Q: What does LDA give for Li2RhGa in F-43m?
A: The density of states within about 0.2 eV of the Fermi level is 0.319 states/eV per atom and the mean Fermi velocity is 7.937 10⁵ m/s.

Q: What does AM05 give for NiAs-type PtSb?
A: The density of states within about 0.2 eV of the Fermi level is 0.445 states/eV per atom, the mean Fermi velocity is 8.230 10⁵ m/s, the shear modulus (Hill average) is 30.13 GPa, the Young's modulus (Hill average) is 84.13 GPa, the elastic constant C11 is 161.4 GPa and the elastic constant C12 is 120.4 GPa.

Task: estimate the PBEsol result for PtGa in P213.
Answer: density of states within about 0.2 eV of the Fermi level 0.207 states/eV per atom, shear modulus (Hill average) 61.12 GPa, Young's modulus (Hill average) 166.1 GPa, elastic constant C11 277.5 GPa, elastic constant C12 154.8 GPa and elastic constant C44 60.96 GPa

Q: What does LDA give for Zr2NbCN2 in I4mm, #107?
A: The density of states within about 0.2 eV of the Fermi level is 0.304 states/eV per atom.